Simulation summary

Task: estimate the r2SCAN+rVV10 result for a (100)-oriented surface of Co-Au-Zn compound CoAu2Zn5 (I4/mmm) (5.9 Å thick).
Answer: workfunction 4.7 eV

Task: estimate the r2SCAN result for a (010)-oriented surface of Pd-Au-Bi compound PdAuBi4 (P21/c) (10.2 Å thick).
Answer: workfunction 4.1 eV

Q: What does TM give for a (100)-oriented film of Mo-Co-Pt compound MoCo2Pt (thickness ≈ 7 Å, Ir substituted for the outermost Co)?
A: The workfunction is 5.2 eV.

Task: estimate the r2SCAN+rVV10 result for the (11-20) surface of Zr2NiAsP (P63/mmc) (3.8 Å film).
Answer: workfunction 4.2 eV

Task: estimate the MS1 result for a (110)-oriented surface of hafnium ruthenium germanide (HfRu2Ge) (Fm-3m) (8.8 Å thick).
Answer: workfunction 4.2 eV

Task: estimate the r2SCAN+rVV10 result for a (100)-oriented surface of Mo-Co-Ga compound MoCoGa (I4mm) (11.0 Å thick).
Answer: workfunction 3.9 eV

Q: What does r2SCAN give for As on the S site in a sheet of hafnium sulfide (HfS2) (on 1 of 24 sublattice sites)?
A: The workfunction is 6.5 eV.

Q: What does PBEsol give for a (11-20)-oriented surface of Ca-Mg compound Ca5Mg (P-6m2) (7.6 Å thick)?
A: The workfunction is 2.7 eV.

Task: estimate the optB88-vdW result for the YRu2CP (100) surface (Cmcm) (5.6 Å thick).
Answer: workfunction 4.3 eV

Q: What does rev-vdW-DF2 give for a (101)-oriented surface of hafnium palladium hydride (Hf2PdH2) (I4/mmm) (12.2 Å thick)?
A: The workfunction is 3.9 eV.

Task: estimate the WC result for the In5PAs4 (100) surface (I4/mmm) (7.9 Å thick).
Answer: workfunction 4.7 eV

Q: What does MGGAC give for a (100)-oriented surface of Y-Pd-Au compound YPd2Au8 (C2/m) (7.2 Å thick)?
A: The workfunction is 4.7 eV.